Computed values

Q: What does r2SCAN give for trigonal ordered Al<sub>0.5</sub>In<sub>0.5</sub>AgO<sub>2</sub> [P-3m1, trigonal] (in the ScAg<sub>2</sub>InO<sub>4</sub> lattice)?
A: The calculated band-gap energy is 1.04 eV.

Task: estimate the M08-HX result for trigonal ordered GaTe<sub>0.75</sub>Se<sub>0.25</sub> [P3m1, trigonal] (1.5 GPa).
Answer: calculated band-gap energy 3.02 eV

Task: estimate the HISS result for trigonal CdHg<sub>5</sub>S<sub>4</sub>Te<sub>2</sub> [P3m1, trigonal] (under uniaxial strain of +3% in the [11-20] direction, other dimensions fixed).
Answer: calculated band-gap energy 0.00 eV

Q: What does r2SCAN give for cubic Pd<sub>3</sub>Zn intermetallic [Pm-3m, cubic] (+0.75% (001) biaxial strain)?
A: The calculated band-gap energy is 0.00 eV.

Task: estimate the rSCAN result for Cu3Au-type PtNi<sub>3</sub>.
Answer: calculated band-gap energy 0.00 eV

Task: estimate the HSE06 result for tetragonal ordered Ag<sub>2</sub>AuTa<sub>0.5</sub>Nb<sub>0.5</sub>S<sub>4</sub> [P-4m2, tetragonal].
Answer: calculated band-gap energy 2.14 eV

Task: estimate the r2SCAN result for tetragonal CuTi<sub>2</sub>As<sub>3</sub> (copper titanium arsenide) [P-4m2, tetragonal].
Answer: calculated band-gap energy 0.00 eV

Q: What does WC give for spinel cadmium aluminum oxide?
A: The calculated band-gap energy is 2.75 eV.

Q: What does SCAN give for orthorhombic Ag<sub>2</sub>HgSnS<sub>2</sub>Se<sub>2</sub> [Fmm2, orthorhombic] (+2.4% (001) biaxial strain)?
A: The calculated band-gap energy is 0.00 eV.

Q: What does HISS give for Mo2P3 [P-6m2] (+1.5% biaxial strain in the (0001) plane)?
A: The calculated band-gap energy is 0.00 eV.

Task: estimate the LDA result for monoclinic Sb<sub>3</sub>AlNAs<sub>3</sub> [Cm, monoclinic] (+1.5% (001) biaxial strain).
Answer: calculated band-gap energy 0.00 eV

Task: estimate the HSE06 result for Ca4S3Se [Pm-3m].
Answer: calculated band-gap energy 3.28 eV